Task: estimate the r2SCAN molecular dynamics result for the recoil ejection of N from the surface of clean Cu(111) + 13.7 N/nm² (6.271 eV primary knock-on atom N in the topmost position, 4 N–Cu bonds to the slab, directed along the normal toward vacuum, 0.66 nm² cell, 0 K, one simulation) (remark: may be off, as the trajectory didn't conserve energy well).
Answer: mag. moment on the N (atomic spheres, 5.93 fs) 0.00 μ_B, mag. moment on the N (atomic spheres, 12.76 fs) 0.61 μ_B, mag. moment on the N (atomic spheres, 20.07 fs) 1.04 μ_B, mag. moment on the N (atomic spheres, 32.52 fs) 1.62 μ_B, mag. moment on the N (atomic spheres, 48.82 fs) 1.79 μ_B and mag. moment on the N (atomic spheres, 71.28 fs) 1.88 μ_B